Relaxed structures from a DFT study of XeF2 adsorbed on bare β-Si3N4(0001)

They can include metastable forms and reference structures, such as a clean host or a free molecule. Learned potentials proposed many of the starting structures, and made any amorphous part.

A slab (F2H18N60Si45Xe), relaxed in r2SCAN+rVV10 with the first 60 atoms held:
126
Lattice="13.1581 0 0 -6.5791 11.3953 0 0 0 28" pbc="T T F"
H 10.907 0.976 5
H 6.859 1.361 5
H 1.971 1.461 5
H 4.328 4.775 5
H 0.28 5.159 5
H 8.55 5.26 5
H -2.251 8.573 5
H 6.859 8.957 5
H 1.971 9.058 5
H 4.546 1.866 5.36
H -0.657 2.727 5.36
H 9.268 3.005 5.359
H -2.033 5.664 5.36
H 5.922 6.525 5.36
H 2.689 6.803 5.359
H 4.546 9.463 5.36
H -0.657 10.323 5.36
H -3.89 10.602 5.359
N 8.772 0 6.197
Si 10.487 0.212 6.197
Si 7.731 1.379 6.197
Si 1.52 2.207 6.197
N -0.203 2.392 6.197
N 4.609 2.426 6.197
N 8.752 2.779 6.197
N 2.193 3.798 6.197
Si 3.908 4.011 6.197
Si 1.152 5.177 6.197
Si 8.099 6.006 6.197
N -1.97 6.225 6.197
N 6.376 6.191 6.197
N 2.173 6.577 6.197
N -4.386 7.597 6.197
Si -2.672 7.809 6.197
Si 7.731 8.975 6.197
Si 1.52 9.804 6.197
N -0.203 9.989 6.197
N 4.609 10.023 6.197
N -4.406 10.375 6.197
N 4.386 0 7.649
N 10.985 1.02 7.649
N 1.97 1.372 7.649
N 6.782 1.406 7.649
Si 5.059 1.591 7.649
Si -1.152 2.42 7.649
Si 9.251 3.586 7.649
N -2.193 3.799 7.649
N 4.406 4.818 7.649
N 0.203 5.205 7.649
N 8.549 5.171 7.649
Si -1.52 5.389 7.649
Si 5.427 6.218 7.649
Si 2.672 7.384 7.649
N 4.386 7.597 7.649
N -2.173 8.617 7.649
N 1.97 8.969 7.649
N 6.782 9.003 7.649
Si 5.059 9.188 7.649
Si -1.152 10.017 7.649
Si -3.908 11.183 7.649
N 8.761 0.003 9.12
Si 10.49 0.187 9.069
Si 7.731 1.417 9.118
Si 1.486 2.201 9.091
N -0.23 2.364 9.107
N 4.646 2.414 9.108
N 8.746 2.812 9.096
N 2.192 3.795 9.122
Si 3.923 3.978 9.068
Si 1.169 5.207 9.07
Si 8.074 6.012 9.068
N -1.938 6.211 9.097
N 6.35 6.162 9.107
N 2.162 6.622 9.113
N -4.378 7.603 9.115
Si -2.638 7.787 9.116
Si 7.751 9 9.067
Si 1.481 9.809 9.071
N -0.237 9.962 9.106
N 4.651 10.017 9.109
N -4.421 10.418 9.105
N 10.912 1.039 10.531
N 4.312 4.846 10.53
N 0.216 5.144 10.527
N 8.606 5.218 10.527
N 6.818 8.909 10.535
N 2.031 9.046 10.543
N 4.379 0 10.596
N 1.987 1.425 10.58
N 6.817 1.389 10.601
Si 5.08 1.583 10.638
Si -1.163 2.409 10.624
Si 9.25 3.583 10.611
N -2.191 3.794 10.572
Si -1.526 5.39 10.613
Si 5.413 6.208 10.629
Si 2.673 7.418 10.634
N 4.391 7.602 10.605
N -2.214 8.593 10.599
Si 5.089 9.184 10.632
Si -1.175 9.999 10.632
Si -3.915 11.199 10.625
Si 3.81 3.814 11.775
Si 1.329 5.288 11.795
Si 7.936 6.137 11.787
Si -5.18 8.981 11.777
Si 1.389 10.019 11.787
Si 3.868 11.391 11.786
Si 1.341 2.317 11.896
N -0.263 2.373 12.028
N 4.528 2.406 11.991
N 8.741 2.838 11.993
N 6.347 6.131 12.013
N -1.913 6.201 11.996
N 2.164 6.634 12.025
N -0.197 10.034 11.985
N 4.683 10.028 12.018
N -4.41 10.37 11.99
Si 7.782 1.502 12.078
Si -2.591 7.698 12.077
N 8.814 0.032 12.248
N 2.146 3.837 12.246
N 8.777 7.546 12.24
F 6.84 1.43 13.337
F -2.199 8.554 13.339
Xe 2.176 1.183 14.37

A slab (F2H18N60Si45Xe), relaxed in r2SCAN+rVV10 with the first 60 atoms held:
126
Lattice="13.1581 0 0 -6.5791 11.3953 0 0 0 28" pbc="T T F"
H 10.907 0.976 5
H 6.859 1.361 5
H 1.971 1.461 5
H 4.328 4.775 5
H 0.28 5.159 5
H 8.55 5.26 5
H -2.251 8.573 5
H 6.859 8.957 5
H 1.971 9.058 5
H 4.546 1.866 5.36
H -0.657 2.727 5.36
H 9.268 3.005 5.359
H -2.033 5.664 5.36
H 5.922 6.525 5.36
H 2.689 6.803 5.359
H 4.546 9.463 5.36
H -0.657 10.323 5.36
H -3.89 10.602 5.359
N 8.772 0 6.197
Si 10.487 0.212 6.197
Si 7.731 1.379 6.197
Si 1.52 2.207 6.197
N -0.203 2.392 6.197
N 4.609 2.426 6.197
N 8.752 2.779 6.197
N 2.193 3.798 6.197
Si 3.908 4.011 6.197
Si 1.152 5.177 6.197
Si 8.099 6.006 6.197
N -1.97 6.225 6.197
N 6.376 6.191 6.197
N 2.173 6.577 6.197
N -4.386 7.597 6.197
Si -2.672 7.809 6.197
Si 7.731 8.975 6.197
Si 1.52 9.804 6.197
N -0.203 9.989 6.197
N 4.609 10.023 6.197
N -4.406 10.375 6.197
N 4.386 0 7.649
N 10.985 1.02 7.649
N 1.97 1.372 7.649
N 6.782 1.406 7.649
Si 5.059 1.591 7.649
Si -1.152 2.42 7.649
Si 9.251 3.586 7.649
N -2.193 3.799 7.649
N 4.406 4.818 7.649
N 0.203 5.205 7.649
N 8.549 5.171 7.649
Si -1.52 5.389 7.649
Si 5.427 6.218 7.649
Si 2.672 7.384 7.649
N 4.386 7.597 7.649
N -2.173 8.617 7.649
N 1.97 8.969 7.649
N 6.782 9.003 7.649
Si 5.059 9.188 7.649
Si -1.152 10.017 7.649
Si -3.908 11.183 7.649
N 8.763 0.007 9.123
Si 10.494 0.195 9.073
Si 7.73 1.425 9.125
Si 1.486 2.205 9.074
N -0.23 2.363 9.108
N 4.643 2.408 9.112
N 8.739 2.825 9.109
N 2.193 3.795 9.12
Si 3.923 3.979 9.074
Si 1.168 5.201 9.072
Si 8.065 6.002 9.075
N -1.923 6.221 9.11
N 6.341 6.161 9.115
N 2.154 6.623 9.114
N 8.768 7.6 9.116
Si -2.666 7.773 9.064
Si 7.742 9.004 9.075
Si 1.503 9.821 9.059
N -0.228 9.949 9.116
N 4.642 10.016 9.108
N -4.418 10.418 9.117
N 10.91 1.044 10.53
N 4.311 4.836 10.544
N 0.237 5.135 10.54
N 8.613 5.243 10.536
N -2.262 8.613 10.55
N 6.806 8.928 10.546
N 1.99 9.039 10.537
N 6.811 1.348 10.597
N 2.002 1.432 10.552
Si 5.09 1.583 10.637
Si -1.175 2.417 10.629
Si 9.256 3.593 10.642
N -2.184 3.807 10.568
Si -1.495 5.373 10.629
Si 5.395 6.212 10.635
Si 2.661 7.408 10.637
N 4.373 7.607 10.594
Si 5.07 9.189 10.635
Si -1.206 9.989 10.563
Si -3.928 11.207 10.644
N -2.195 11.378 10.625
Si 10.443 0.017 11.788
Si 1.323 2.371 11.797
Si 3.84 3.789 11.792
Si 1.355 5.285 11.801
Si 7.898 6.107 11.8
Si -2.738 7.534 11.782
Si -5.215 9.039 11.796
Si 1.445 10.024 11.779
N -0.257 2.387 12.038
N 4.53 2.37 12.011
N 8.747 2.868 12.027
N -1.911 6.193 12.041
N 6.318 6.172 12.037
N 2.154 6.65 12.047
N -0.197 9.892 11.996
N 4.617 10.015 12.023
N -4.392 10.391 12.041
Si 7.776 1.574 12.058
N 8.788 0.049 12.254
N 2.166 3.824 12.264
N 8.755 7.568 12.256
F 6.829 1.401 13.321
Xe -1.325 10.227 13.852
F -2.401 10.387 15.54

A slab (F2H18N60Si45Xe), relaxed in r2SCAN+rVV10 with the first 60 atoms held:
126
Lattice="13.1581 0 0 -6.5791 11.3953 0 0 0 28" pbc="T T F"
H 10.907 0.976 5
H 6.859 1.361 5
H 1.971 1.461 5
H 4.328 4.775 5
H 0.28 5.159 5
H 8.55 5.26 5
H -2.251 8.573 5
H 6.859 8.957 5
H 1.971 9.058 5
H 4.546 1.866 5.36
H -0.657 2.727 5.36
H 9.268 3.005 5.359
H -2.033 5.664 5.36
H 5.922 6.525 5.36
H 2.689 6.803 5.359
H 4.546 9.463 5.36
H -0.657 10.323 5.36
H -3.89 10.602 5.359
N 8.772 0 6.197
Si 10.487 0.212 6.197
Si 7.731 1.379 6.197
Si 1.52 2.207 6.197
N -0.203 2.392 6.197
N 4.609 2.426 6.197
N 8.752 2.779 6.197
N 2.193 3.798 6.197
Si 3.908 4.011 6.197
Si 1.152 5.177 6.197
Si 8.099 6.006 6.197
N -1.97 6.225 6.197
N 6.376 6.191 6.197
N 2.173 6.577 6.197
N -4.386 7.597 6.197
Si -2.672 7.809 6.197
Si 7.731 8.975 6.197
Si 1.52 9.804 6.197
N -0.203 9.989 6.197
N 4.609 10.023 6.197
N -4.406 10.375 6.197
N 4.386 0 7.649
N 10.985 1.02 7.649
N 1.97 1.372 7.649
N 6.782 1.406 7.649
Si 5.059 1.591 7.649
Si -1.152 2.42 7.649
Si 9.251 3.586 7.649
N -2.193 3.799 7.649
N 4.406 4.818 7.649
N 0.203 5.205 7.649
N 8.549 5.171 7.649
Si -1.52 5.389 7.649
Si 5.427 6.218 7.649
Si 2.672 7.384 7.649
N 4.386 7.597 7.649
N -2.173 8.617 7.649
N 1.97 8.969 7.649
N 6.782 9.003 7.649
Si 5.059 9.188 7.649
Si -1.152 10.017 7.649
Si -3.908 11.183 7.649
N 8.76 0.004 9.124
Si 10.489 0.19 9.071
Si 7.73 1.408 9.113
Si 1.486 2.197 9.095
N -0.237 2.369 9.116
N 4.646 2.416 9.108
N 8.745 2.81 9.095
N 2.187 3.793 9.123
Si 3.917 3.98 9.068
Si 1.171 5.204 9.067
Si 8.073 6.016 9.066
N -1.945 6.207 9.098
N 6.351 6.156 9.109
N 2.158 6.619 9.111
N -4.374 7.601 9.123
Si -2.641 7.791 9.113
Si 7.75 8.998 9.068
Si 1.488 9.807 9.073
N -0.231 9.963 9.107
N 4.652 10.021 9.111
N -4.415 10.411 9.106
N 10.895 1.05 10.538
N 4.303 4.844 10.527
N 0.212 5.147 10.529
N 8.606 5.22 10.532
N 6.812 8.896 10.527
N 2.045 9.042 10.536
N 1.988 1.416 10.577
N 6.817 1.41 10.606
Si 5.064 1.588 10.64
Si -1.155 2.397 10.643
Si 9.248 3.598 10.575
N 10.954 3.794 10.633
Si -1.514 5.374 10.582
Si 5.401 6.202 10.629
Si 2.673 7.413 10.632
N 4.387 7.596 10.593
N -2.188 8.585 10.605
Si 5.088 9.174 10.629
Si -1.153 10.013 10.64
Si -3.908 11.193 10.627
N -2.193 11.393 10.586
Si 3.819 3.808 11.775
Si 1.344 5.28 11.79
Si 7.901 6.14 11.777
Si 7.954 8.99 11.776
Si 1.402 9.991 11.79
Si 3.893 11.369 11.78
Si 1.342 2.305 11.893
N -0.259 2.37 12.046
N 4.535 2.403 12.005
N 8.655 2.842 11.967
N 6.322 6.126 12.026
N -1.875 6.264 11.971
N 2.159 6.634 12.028
N 4.7 10.01 12.028
N -0.177 10.071 11.994
N -4.377 10.341 11.991
Si 7.752 1.419 12.079
Si -2.639 7.762 12.075
N 2.151 3.827 12.242
N 8.76 7.54 12.238
N 8.836 0.019 12.251
F 6.853 1.405 13.366
F -2.215 8.56 13.36
Xe 2.191 1.159 14.368
